cubic lead difluoride (PbF₂) (Fm3̄m); PBE+D3; formation enthalpy -2.4 eV per atom; vs experimental value: formation enthalpy -161.6 kcal/mol (β, 298 K)
AgVO2(IO3)2 (Pccn); DFT-PBEsol; formation enthalpy -0.9 eV per atom